Computed values

Compound  System  Functional  Remark  Arrhenius activation energy of molecular desorption at 250 °C [eV]  log10 of the prefactor of molecular desorption in s⁻¹ at 250 °C  Common logarithm of k_des in s⁻¹ for the molecularly adsorbed species leaving intact at 150 °C  Common logarithm of k_des in s⁻¹ for the molecularly adsorbed species leaving intact at 250 °C  Common logarithm of k_des in s⁻¹ for the molecularly adsorbed species leaving intact at 350 °C  Common logarithm of k_des in s⁻¹ for the molecularly adsorbed species leaving intact at 450 °C
amorphous Si3N4 with 4.3 NH2 and 4.3 NH per nm²  Mo(C6H6)2 adsorbed, 1.16 nm² cell  transition-state theory on r²SCAN+rVV10  not checked against measurements; a structure isn't fully relaxed; one patch of a glass that a learned potential made; the slab has a lower form  0.71  16.7  8.2  9.9  10.9  11.7